Computed values

- bare W(110), reaction HfCp(NMe2)3 → Hf(C5H5)(NMe2)2* + NMe2* (HfCp(NMe2)3 = (cyclopentadienyl)tris(dimethylamido)hafnium) at a full inhibitor layer of butyltrihydroxysilane (bound by Si(nBu)(OH)3 → SiC4H11O3* + ½ H2; 5.4 per nm²), 1.48 nm² cell: optB88-vdW//r2SCAN+rVV10 (remark: not checked against measurements; a surface atom is drawn up, over an unknown barrier; from a constrained structure, not a true saddle) ETS relative to the separated reactants 9.70 eV, ETS − EIS, with the adsorbed state as initial state (IS) 10.47 eV, shift of the transition-state energy by the inhibitor, inhibited less uninhibited surface, each at its best site 11.94 eV